DFT results

Within HSE06, fluorite-type CoSi$_2$ (space group Fm-3m, No. 225) ((111)-plane biaxial strain: -1%) is found to have a calculated VBM–CBM gap of 0.00 eV.